{"formula": "Co4AgPd3", "sg": "R-3m", "xc": "MACE-MPA-0 (machine-learned potential)", "bulk modulus [GPa]": 163}
{"formula": "hcp iron (11-20)", "case": "slab thickness = 7.3 Å", "xc": "MS2", "remark": "doubtful", "density of states within about 0.2 eV of the Fermi level [states/eV per atom]": 1.674}